wz-ZnO with a cation-site Ca concentration of 25%, (0001)-oriented film at +3% biaxial strain, single Zn₃₆Ca₁₂O₄₈ special quasirandom structure by r2SCAN+rVV10 → mean Z*⊥(Zn), perpendicular to c 2.09 e, mean BEC of Zn along c 2.06 e, mean Z*⊥(Ca), perpendicular to c 2.21 e, mean BEC of Ca along c 2.38 e, mean Z*⊥(O), perpendicular to c -2.12 e, mean BEC of O along c -2.14 e
wz-ZnS with a cation-site Cd concentration of 33.3%, zero pressure, one Zn₃₂Cd₁₆S₄₈ SQS by r2SCAN+rVV10 → mean Z*⊥(Zn), perpendicular to c 1.97 e, mean BEC of Zn along c 2.06 e, mean Z*⊥(Cd), perpendicular to c 2.07 e, mean BEC of Cd along c 2.17 e, mean Z*⊥(S), perpendicular to c -2.00 e, mean BEC of S along c -2.10 e
wurtzite-structure ZnO with 4.17% cation-site occupancy by zirconium and 4.17% charge-compensating metal-site vacancies, zero pressure, one Zn₄₄Zr₂O₄₈ SQS by r2SCAN+rVV10 → mean Z*⊥(Zn), perpendicular to c 2.08 e, mean BEC of Zn along c 2.13 e, mean Z*⊥(Zr), perpendicular to c 4.13 e, mean BEC of Zr along c 4.62 e, mean Z*⊥(O), perpendicular to c -2.08 e, mean BEC of O along c -2.15 e
wurtzite-structure Zn₀.₆₇Mg₀.₃₃O with 4.17% cation-site occupancy by titanium and 4.17% charge-compensating metal-site vacancies, zero pressure, one Zn₂₈Mg₁₆Ti₂O₄₈ SQS by r2SCAN+rVV10 (remark: the cell is held, and may deform if free) → mean Z*⊥(Zn), perpendicular to c 2.01 e, mean BEC of Zn along c 2.07 e, mean Z*⊥(Mg), perpendicular to c 1.90 e, mean BEC of Mg along c 2.04 e, mean Z*⊥(Ti), perpendicular to c 3.66 e, mean BEC of Ti along c 4.54 e